First-principles data

* Ge1 Pt1 Sc1 in Pnma, (201) facet: r²SCAN surface energy 1.47 J m-2
* β-Mg$_{2}$Si: an optimally tuned hybrid calculated VBM–CBM gap 0.55 eV [experimental value: band gap = 0.77 eV (antifluorite, 0 K)]
* Mg1 Mn1 Te2 in P$\bar{4}$m2: r²SCAN maximum local moment m$_{max}$ 4.38 μB, magnetization 0.00 T, energy by which FM order is favored over the best competing order -54 meV per magnetic atom
* Cu2 In2 S1 Se3 in C2, (110) facet: r²SCAN surface energy 0.44 J m-2
* C4 Ta2 Ti3 in P$\bar{3}$m1: r²SCAN net spin moment 0.00 μB per atom
* O3 Rb2 Te1 in C2/m: r²SCAN crystal density 4.10 g/cm³, E$_{hull}$ (compound itself excluded from the hull) 11 meV/atom, E$_{coh}$ 3.65 eV per atom
* CrTi2O5 in P-1: derived from Berry phases for the Born charges (r2SCAN+U) largest principal value of Z*(Ti) 5.39 e
* YMoO3 in Pnma: harmonic phonons (r2SCAN+U, with PBEsol+U's Born charges) lowest optical phonon frequency at Γ from r2SCAN+U (negative if imaginary) 65 cm⁻¹, ω$_{max}$(Γ) (r2SCAN+U, no LO-TO splitting) 676 cm⁻¹, lowest phonon frequency at cell-doubling wave vectors (r2SCAN+U, negative if imaginary) 47 cm⁻¹, lowest phonon frequency ω$_{min}$ in r2SCAN+U (negative if imaginary, otherwise set to 0) 0 cm⁻¹, highest lattice vibrational frequency from r2SCAN with a Hubbard U correction 686 cm⁻¹, average vibrational frequency from r2SCAN with a Hubbard U correction 330 cm⁻¹
* Mn5GeSi2 in Amm2, (010) surface: r²SCAN electron work function 4.78 eV
* Al1 Cu1 S1 Se1 in I2$_{1}$2$_{1}$2$_{1}$, temperature: 300, mass of: Al, mass: 69.7: Boltzmann equation in the hybrid HSE06, with Al's mass set to 69.7 HSE06 Boltzmann-transport mean phonon thermal conductivity at 300 K with mass substitution on one element 5.91 W/(m K), lattice thermal conductivity along the most conductive direction at 300 K from the Boltzmann transport equation (HSE06, atomic mass of one element changed) 6.17 W/(m K), phonon thermal conductivity κ$_{ph}$ in the lowest-κ direction at 300 K, from the Boltzmann equation with the HSE06 hybrid functional and a modified mass for one element 5.56 W/(m K), lattice thermal conductivity anisotropy ratio κ$_{max}$/κ$_{min}$ at 300 K (BTE, HSE06, one element's mass changed) 1.11, directionally averaged lattice thermal conductivity of the isotopically pure crystal at 300 K from the Boltzmann transport equation using HSE06, with an altered atomic mass for one element 5.94 W/(m K), average phonon linewidth-to-frequency ratio at 300 K from the HSE06 Boltzmann transport equation with the mass of one element altered 3.10 %
* In2 Sb1 Ti5 in I4/mmm: r2SCAN, for the best-conducting or the mean polarisation (remark: above a zero of ε1 at 1.07 eV that is too damped to count) ħω_p of the lowest plasmon (most conductive polarisation or polarisation average) 15.38 eV
* Mg2HgZn2Se5 in C2: HSE06 calculated E$_{g}$^dir 2.29 eV, calculated energy gap including spin-orbit interaction 2.16 eV
* Ag2 Cd1 S1 Se3 Si1 in Pmn2$_{1}$, (010) facet: r²SCAN surface energy 0.17 J m-2
* Sr3Hf2O7 in Ccce: HSE06 calculated E$_{g}$^dir 5.73 eV
* Cd2Zn2SeS3 in C2: r2SCAN+rVV10 volume 22.7 A^3/atom
* D0a Cu$_{3}$Al: r²SCAN crystal density 7.50 g/cm³, E$_{hull}$ (compound itself excluded from the hull) -2 meV/atom, E$_{coh}$ 4.02 eV per atom, density of states at the Fermi level 0.32 per eV per atom